crystal & symmetry & case & observed & method & remark & result \\
\hline
Ti6NiIn & #200 & at a pressure of 1.5 GPa & - & DFT (r2SCAN) & - & density of states within about 0.2 eV of the Fermi energy 1.085 states/eV per atom \\
Cr2Fe & Cmcm & - & - & PET-OMat-S (machine-learned potential) & - & Debye temperature Θ_D from the average sound velocity 522.6 K \\
Ti2RuNi2Si5 & #107 & ordering with I4mm symmetry, 56% of pairs unlike & - & r2SCAN+rVV10 & - & density of states within about 0.4 eV of the Fermi energy 0.441 states/eV per atom; E − E(P4/mmm ordering) 11.95 meV per atom \\
ordered EuS0.5Te0.5 & #26 & - & - & DFT (PBEsol) & - & E_form -1.8 eV atom⁻¹ \\
BaYLiTe3 & Cmcm & - & - & AM05 & - & calculated minimum direct band gap 1.004 eV \\
RbMgBiCl6 & #149 & at a pressure of 3 GPa & - & HSE06+BSE & - & E_B of the lowest-lying direct exciton 0.893 eV; excitation energy of the lowest-lying bright excitonic state 4.101 eV; strong-absorption onset (α = 10 μm⁻¹) 3.973 eV; optical reflectance for 589 nm light 11.36 %; refractive index at 589 nm 2.017 \\
FeNiAl2 & #123 & - & - & DFT (r2SCAN) & - & volume 12 Å³/atom \\
RhCo2 & #227 & - & - & DFT (PBEsol) & - & E_form 0.1 eV atom⁻¹ \\
Sc6MnZnN2 & #155 & - & - & AM05 & - & density of states within about 0.2 eV of the Fermi energy 1.027 states/eV per atom; spin polarization near E_F -18.10 %; largest single-site spin moment (m_max) 3.885 μ_B \\
Au2CuPbS4 & #121 & - & - & hybrid DFT (HSE06) & - & E_form 0.0 eV atom⁻¹ \\
PbHgTe2 & #5 & - & - & DFT (r2SCAN) & - & volume 32 Å³/atom \\
krypton & #225 & - & Kr (fcc, Fm-3m): exciton binding energy = 1.53 eV (Wannier series Rydberg from n>1 states; n=1 exciton deviates, exciton series spectra); Kr (solid, Fm-3m): refractive index = 1.346 (at 546.1 nm, solid at the triple point) & HSE06+BSE & - & E_B of the lowest-lying direct exciton 2.011 eV; excitation energy of the lowest-lying bright excitonic state 6.640 eV; n at 589 nm including e–h interaction 1.480 \\
PbHgZnSe3 & #156 & - & - & DFT (PBEsol) & - & hole eff. mass (directional harmonic avg.) 0.549 m0 \\
CsTlTaCl6 & #156 & - & - & MACE-MPA-0 (machine-learned potential) & doubtful: it relaxed to a cell whose proportions differ from the given one's by over 8% & volume 33 Å³/atom \\
Ba2Ir2Al7Cd & #10 & - & - & hybrid DFT (HSE06) & - & E_form -0.5 eV atom⁻¹ \\
ZrNbGa & I4/mmm & +1% uniaxial strain along [110] & - & DFT (r2SCAN) & - & density of states within about 0.2 eV of the Fermi energy 0.815 states/eV per atom; strain energy E_s 1.300 meV per atom; uniaxial stress (tension positive) 2.501 GPa \\